At the PBE level, W2MoSi6 in C222 shows a V/N of 13.6 A^3/atom.

At the r2SCAN level, CsRbV2F10 in Pmc21 shows a largest on-site spin moment of 0.960 μB.